Computed values

| compound | symmetry | system | functional | remark | result |
|---|---|---|---|---|---|
| HfRh4Ta3 | Cm | ε_biax = +1.6% in the (001) plane, all other strains zero | PBEsol | - | density of electronic states g(E) within roughly 0.2 eV on either side of the Fermi level 0.820 states/eV per atom; total energy per atom referenced to zero strain 12.87 meV atom⁻¹; mean biaxial stress (tension positive) 7.726 GPa |
| Ba3SrN4Br2 | P1 | - | PET-OMat-S (machine-learned potential) | - | bulk modulus B_0 34 GPa |
| Al3Pt5 | Cmmm | - | r2SCAN | - | density of electronic states g(E) within roughly 0.2 eV on either side of the Fermi level 0.300 states/eV per atom; arithmetic mean of the Voigt and Reuss shear moduli 82.18 GPa; VRH Young's modulus 219.8 GPa; VRH Poisson's ratio 0.338; speed of sound (longitudinal, polycrystalline) 4.716 km s⁻¹; transverse wave speed c_T in a polycrystalline solid 2.336 km s⁻¹ |
| BaMgMoO6Sr | F-43m | - | PET-MAD-S 1.6 (machine-learned potential) | - | bulk modulus B_0 132 GPa |
| AgCaSb | F-43m | - | PET-OMat-S (machine-learned potential) | without LO-TO splitting | maximum zone-center phonon frequency (no LO-TO splitting) 171 1/cm |
| Br4CdRb2 | I4/mmm | - | HSE06 | - | C33 30.59 GPa; C44 4.49 GPa; VRH Poisson's ratio 0.320; speed of sound (longitudinal, polycrystalline) 2.569 km s⁻¹; transverse wave speed c_T in a polycrystalline solid 1.322 km s⁻¹; Θ_D (elastic) 131.4 K |
| As3Ga3InN | Pm | - | r2SCAN | - | frequency of the lowest Γ-point optical mode (negative values denote imaginary frequencies) 58.55 1/cm |
| CsH2NaPd | I4mm | - | r²SCAN+D3(BJ)-ATM | without LO-TO splitting | maximum zone-center phonon frequency (no LO-TO splitting) 1772 1/cm |
| CaF2 | Fm-3m | +1.12% shear strain between [110] and [001] | SevenNet-l3i5 (machine-learned potential) | - | frequency of the lowest Γ-point optical mode (negative values denote imaginary frequencies) 211.3 1/cm |
| AgCuZr | I4mm | - | PBEsol | - | bulk modulus B_0 135 GPa |
| BeCd3Se2Te2 | Pmm2 | - | PBEsol | doubtful | static k value 11.7 |
| LaOTi | P4/nmm | - | MACE-MPA-0 (machine-learned potential) | - | ΔH_f -1.86 eV/atom |